(10-10) slab in vacuum with 6 cation layers cleaved from bulk wurtzite GaN (space group P6_3mc), 2×1 supercell, 2 HF adsorbed on each surface per 33 Å² cell by r2SCAN+rVV10 (remark: not checked against measurements; sensitive to the arrangement of H) -> abs(E_vac(top face) − E_vac(bottom face)) 0.01 eV, IE shift vs. bare film (from bulk Ev, avg. of both faces) 1.92 eV
unsupported (-111) nanosheet comprising 3 cationic layers of m-ZrO2 (P21/c), double-sided H2O adsorption, 4 per side per 44 Å² cell by LDA on r2SCAN+rVV10 geometries (remark: not checked against measurements; some molecules are loosely bound and turn easily; sensitive to the arrangement of H) -> abs(E_vac(top face) − E_vac(bottom face)) 0.94 eV
a free-standing (101) film of 5 cation layers cut from tetragonal (P42/nmc) Hf0.5Zr0.5O2, indexed on a 3.6 × 3.6 × 5.2 Å cell, Hf and Zr in alternate planes, with 5 H2O taken up on each face per 45 Å² cell by r2SCAN on r2SCAN+rVV10 geometries (remark: not checked against measurements; some molecules are loosely bound and turn easily; sensitive to the arrangement of H) -> abs(E_vac(top face) − E_vac(bottom face)) 0.89 eV
a free-standing (100) film of 6 cation layers cut from rutile (P42/mnm) SnO2, 2×1 cell, with 2 HF taken up on each face per 30 Å² cell by r2SCAN+rVV10 (remark: not checked against measurements; sensitive to the arrangement of H) -> abs(E_vac(top face) − E_vac(bottom face)) 0.00 eV, IE shift vs. bare film (from bulk Ev, avg. of both faces) 0.08 eV
a free-standing (-101) film of 8 cation layers cut from monoclinic (P21/c) HfO2, with 3 H2O taken up on each face per 35 Å² cell by LDA on r2SCAN+rVV10 geometries (remark: not checked against measurements; sensitive to the arrangement of H) -> abs(E_vac(top face) − E_vac(bottom face)) 0.06 eV
(11-20) slab in vacuum with 10 cation layers cleaved from bulk wurtzite ZnO (space group P6_3mc), double-sided H2O adsorption, 2 per side per 29 Å² cell by LDA on r2SCAN+rVV10 geometries (remark: not checked against measurements; sensitive to the arrangement of H) -> abs(E_vac(top face) − E_vac(bottom face)) 0.02 eV
free-standing brookite TiO2(001) slab with 6 cation layers, indices for (a, b, c) = (9.2, 5.4, 5.1) Å, 5 HF(ads) per 50 Å² on each side by r2SCAN+rVV10 (remark: not checked against measurements; some molecules are loosely bound and turn easily; sensitive to the arrangement of H) -> abs(E_vac(top face) − E_vac(bottom face)) 0.00 eV, IE shift vs. bare film (from bulk Ev, avg. of both faces) 0.23 eV
freestanding Al2O3 thin film with (001) surfaces and 6 cation layers derived from the bulk θ structure (C2/m), hkl for a 11.8 × 2.9 × 5.6 Å cell, 2×1 in-plane cell, +3 H2O per face per 34 Å² by LDA on r2SCAN+rVV10 geometries (remark: not checked against measurements; some molecules are loosely bound and turn easily; sensitive to the arrangement of H) -> abs(E_vac(top face) − E_vac(bottom face)) 0.48 eV
freestanding (110) film of cubic-phase CeO2 (fluorite, space group Fm-3m) with a thickness of 8 cation layers, double-sided H2O adsorption, 6 per side per 42 Å² cell by PBEsol on r2SCAN+rVV10 geometries (remark: not checked against measurements; some molecules are loosely bound and turn easily; sensitive to the arrangement of H) -> abs(E_vac(top face) − E_vac(bottom face)) 0.00 eV
free-standing GeO2(101) thin film (rutile, P42/mnm, 6 cation layers), 2×1 supercell, 5 H2O adsorbed on each surface per 46 Å² cell by r2SCAN on r2SCAN+rVV10 geometries (remark: not checked against measurements; some molecules are loosely bound and turn easily; sensitive to the arrangement of H) -> abs(E_vac(top face) − E_vac(bottom face)) 0.00 eV
unsupported ultrathin film of alpha-phase Ga2O3 (corundum, R-3c) consisting of 8 cation layers parallel to (01-12), indices for (a, b, c) = (5.0, 5.0, 13.4) Å, 1 HF(ads) per 27 Å² on each side by LDA on r2SCAN+rVV10 geometries (remark: not checked against measurements; sensitive to the arrangement of H) -> abs(E_vac(top face) − E_vac(bottom face)) 0.00 eV